First-principles data

Within PBE, the Cu$_{\mathrm{Mn}}$ defect (site 1 of 2) in tetragonal manganese(II,III) oxide (Mn$_3$O$_4$) in I4$_1$/amd, no. 141 (1 in every 12 substituted) (remark: not the ground state) is found to have a substitution energy of 1.45 eV.

The C$_{\mathrm{N}}$ defect (next to 4 In and 2 Y) in cubic YIn$_3$N$_4$ in Pm$\bar{3}$m, no. 221 (1 in every 16 substituted) was studied in MACE-MPA-0 (machine-learned potential), where its substitution energy equals 2.62 eV.

The Bi$_{\mathrm{Sn}}$ defect (site 1 of 3) in orthorhombic Sn$_3$GeO$_8$ in Pmmm, no. 47 (1 in every 6 substituted) was studied in LDA (remark: doubtful: it includes the strain energy of another functional's geometry), where its substitution energy equals 3.11 eV.

Within PBEsol, the S$_{\mathrm{O}}$ defect (4-fold site) in trigonal HgZnO$_2$ in P3m1, no. 156 (1 in every 18 substituted) is found to have a substitution energy of 0.82 eV.